Compound  Space group  Functional  Largest spin moment on one atom [μB]
Cu<sub>2</sub>FeSnS<sub>4</sub> (copper iron tin sulfide)  Fmm2  PBE0  3.283